DFT results

SnS2 (I-42d), neutral Sn vacancy, 30-atom cell
functional: DFT (PBE)
average outward breathing displacement of the defect's nearest neighbours: -0.769 angstrom
displacement d_max of the most displaced host atom: 1.148 angstrom

Zr₂S₃Te (P3m1), neutral zirconium monovacancy (3-fold site), 24-atom cell
functional: PBE+D3(BJ)
average outward breathing displacement of the defect's nearest neighbours: -0.077 angstrom
displacement d_max of the most displaced host atom: 0.306 angstrom

Ti₃CN₂ (C2/m), neutral titanium monovacancy (site 3 of 4), 36-atom cell
functional: r2SCAN meta-GGA
average outward breathing displacement of the defect's nearest neighbours: 0.069 angstrom
displacement d_max of the most displaced host atom: 0.106 angstrom

W2SSe3 (P-3m1), neutral W-on-Se antisite (site 1 of 3), 36-atom cell
functional: rev-vdW-DF2
average outward breathing displacement of the defect's nearest neighbours: -0.097 angstrom
displacement d_max of the most displaced host atom: 0.097 angstrom

CuAlTe2 (R-3m), neutral Al-on-Te antisite, 28-atom cell
functional: DFT (PBEsol)
average outward breathing displacement of the defect's nearest neighbours: 0.056 angstrom
displacement d_max of the most displaced host atom: 0.071 angstrom

Li₂CuSb (F4̄3m), neutral lithium monovacancy (next to 4 Li and 4 Sb), 32-atom cell
functional: DFT (PBEsol)
average outward breathing displacement of the defect's nearest neighbours: -0.167 angstrom
displacement d_max of the most displaced host atom: 0.302 angstrom

A15 Ti₃Ir (Pm3̄n), neutral titanium monovacancy, 32-atom cell
functional: r2SCAN meta-GGA
average outward breathing displacement of the defect's nearest neighbours: -0.026 angstrom
displacement d_max of the most displaced host atom: 0.417 angstrom

ScGaO₃ (Cm), neutral scandium monovacancy (6-fold site), 30-atom cell
functional: DFT (PBE)
average outward breathing displacement of the defect's nearest neighbours: 0.231 angstrom
displacement d_max of the most displaced host atom: 0.450 angstrom

lithium metasilicate (Li₂SiO₃) (Cmc2₁), neutral oxygen monovacancy (2-fold site), 36-atom cell
functional: r2SCAN meta-GGA
average outward breathing displacement of the defect's nearest neighbours: -0.197 angstrom
displacement d_max of the most displaced host atom: 0.271 angstrom

β-germanium nitride (P6₃/m), neutral nitrogen monovacancy (site 1 of 2), 28-atom cell
functional: DFT (PBE)
average outward breathing displacement of the defect's nearest neighbours: -0.094 angstrom
displacement d_max of the most displaced host atom: 0.095 angstrom

lutetium fluoride (LuF₃) (P3̄c1), neutral lutetium monovacancy, 24-atom cell
functional: DFT (PBE)
average outward breathing displacement of the defect's nearest neighbours: 0.154 angstrom
displacement d_max of the most displaced host atom: 0.345 angstrom

CuPt-ordered InAlP₂ (R3m), neutral phosphorus monovacancy (next to 1 Al and 3 In), 28-atom cell
functional: DFT (PBEsol)
average outward breathing displacement of the defect's nearest neighbours: -0.233 angstrom
displacement d_max of the most displaced host atom: 0.450 angstrom

SnGe₂Si₅ (R3m), neutral germanium-on-tin antisite, 32-atom cell
functional: DFT (PBE)
average outward breathing displacement of the defect's nearest neighbours: -0.116 angstrom
displacement d_max of the most displaced host atom: 0.130 angstrom

WMo₇N₈ (Cm), neutral molybdenum monovacancy (site 4 of 5), 32-atom cell
functional: DFT (PBE)
average outward breathing displacement of the defect's nearest neighbours: -0.003 angstrom
displacement d_max of the most displaced host atom: 0.133 angstrom

Cr₃Fe₃Ge₂ (P6̄m2), neutral chromium monovacancy, 24-atom cell
functional: DFT (PBE)
remark: doubtful
average outward breathing displacement of the defect's nearest neighbours: -0.019 angstrom
displacement d_max of the most displaced host atom: 0.097 angstrom

HfTi₂N₃ (P3̄m1), neutral hafnium monovacancy, 24-atom cell
functional: r2SCAN meta-GGA
average outward breathing displacement of the defect's nearest neighbours: 0.081 angstrom
displacement d_max of the most displaced host atom: 0.108 angstrom

GeSi₉ (I4̄m2), neutral germanium monovacancy, 50-atom cell
functional: DFT (PBEsol)
average outward breathing displacement of the defect's nearest neighbours: -0.405 angstrom
displacement d_max of the most displaced host atom: 0.494 angstrom

In₃GaPAs₃ (Pm), neutral gallium-on-arsenic antisite (site 3 of 3), 32-atom cell
functional: DFT (PBE)
average outward breathing displacement of the defect's nearest neighbours: 0.001 angstrom
displacement d_max of the most displaced host atom: 0.217 angstrom

BiAgSeTe (R3m), neutral tellurium monovacancy, 28-atom cell
functional: DFT (PBE)
average outward breathing displacement of the defect's nearest neighbours: -0.605 angstrom
displacement d_max of the most displaced host atom: 1.464 angstrom

Ge₂Si₇C (Cm), neutral germanium monovacancy (next to 2 Ge and 2 Si), 30-atom cell
functional: DFT (PBEsol)
average outward breathing displacement of the defect's nearest neighbours: -0.368 angstrom
displacement d_max of the most displaced host atom: 0.604 angstrom

HfTiGa₄ (I4̄m2), neutral hafnium-on-gallium antisite (next to 6 Ga, 2 Hf and 4 Ti), 24-atom cell
functional: DFT (PBEsol)
average outward breathing displacement of the defect's nearest neighbours: 0.023 angstrom
displacement d_max of the most displaced host atom: 0.074 angstrom

NaLiPt₄ (F4̄3m), neutral sodium monovacancy, 24-atom cell
functional: DFT (PBE)
average outward breathing displacement of the defect's nearest neighbours: -0.107 angstrom
displacement d_max of the most displaced host atom: 0.400 angstrom

Hf2TaNbN4 (P3m1), neutral Nb vacancy, 32-atom cell
functional: DFT (PBE)
average outward breathing displacement of the defect's nearest neighbours: 0.069 angstrom
displacement d_max of the most displaced host atom: 0.093 angstrom

rock-salt europium monoxide, neutral europium monovacancy, 32-atom cell
functional: DFT (PBEsol)
average outward breathing displacement of the defect's nearest neighbours: 0.147 angstrom
displacement d_max of the most displaced host atom: 0.147 angstrom